Simulation summary

HISS predicts that H interstitial in 3:1:2 (In:Al:Zn) amorphous In-Al-Zn oxide (remark: a learned potential made the glass; not checked against measurements) has a s.d. across samples of the charge transition level (CTL) for +1/-1 (each charge at its own lowest-energy site, hydride-only data for charge -1) of 0.09 eV.